With GGA-PBEsol, we obtain for the (6 -1 1) surface plane of ruthenium aluminide (space group Pm-3m) (unreconstructed, vicinal to Al-ended (100), lowest-energy edge termination in PBEsol at midway chemical potentials, whose least coordinated atom is Al with 6 neighbours, stoichiometric) (remark: not checked against measurements) a work function of 3.72 eV.
Calculations on the (110) face of Rh$_2$Si (space group Pnma) (outer planes as cut: Rh/Rh/Si/Si at depths of 0.0/0.4/0.6/0.8 Å, axes: 5.5 × 3.9 × 7.4 Å) with optB88-vdW//rev-vdW-DF2 (remark: not checked against measurements) yield a work function of 4.91 eV.
With r²SCAN+rVV10, we obtain for Ru(0001) with W in a quarter of its top layer (remark: the added element's arrangement is assumed) a work function of 5.21 eV.
Calculations on W(110) with Ru in a quarter of its top layer with r²SCAN+rVV10 (remark: the added element's arrangement is assumed) yield a work function of 4.90 eV.